Calculated properties

r²SCAN run on Y2Ni4In3 (Cmce) finished: mean Bader charge (Y) = 1.60 e, mean Bader charge (Ni) = -0.72 e, mean Bader charge (In) = -0.11 e
r2SCAN+rVV10 run on Sr2ScInTe5 (Cmc21) finished: mean Bader charge (Sr) = 1.50 e, mean Bader charge (Sc) = 1.71 e, mean Bader charge (In) = 0.79 e, mean Bader charge (Te) = -1.10 e
r²SCAN run on ScCrC2 (P63/mmc) finished: states at the Fermi level = 0.37 per eV per atom
r²SCAN run on CaYON (P4/mmm) finished: elastic constant (C11) = 295 GPa, elastic constant (C12) = 75.5 GPa, elastic constant (C13) = 69.3 GPa, elastic constant (C33) = 270 GPa, elastic constant (C44) = 103 GPa, elastic constant (C66) = 108 GPa
r²SCAN run on La2Pt4Ge3Bi (P-4m2) finished: states at the Fermi level = 0.56 per eV per atom
r²SCAN run on HfPtCu (Cmcm) finished: elastic constant (C44) = 60.8 GPa, elastic constant (C55) = 90.5 GPa, elastic constant (C66) = 66.9 GPa
r²SCAN run on SrAg2Ta2O7 (Immm) finished: formation energy = -2.45 eV per atom
r²SCAN run on Co2RhSn3 (Cmmm) finished: states at the Fermi level = 0.32 per eV per atom